Mg4NiIn (space group P4/mmm)
functional: DFT-r2SCAN
volume: 19.5 Å³/atom

ZnTi4N3 (space group P63/mmc)
functional: DFT-r2SCAN
ΔHf: -1.56 eV/atom